DFT results

Calculations on orthorhombic SrPdH (Cmcm) with r2SCAN yield a magnetic moment of 0.00 μB per atom.
With r²SCAN+rVV10, we obtain for ScCl (R-3m) (remark: the magnetic order is undecided) a magnetic moment of 0.42 μB per atom.
With r2SCAN, we obtain for YPd2Al3 (P6/mmm) a magnetic moment of 0.00 μB per atom.
Calculations on monoclinic Zr4Cu7Al4 (Pm) with r2SCAN yield a magnetic moment of 0.00 μB per atom.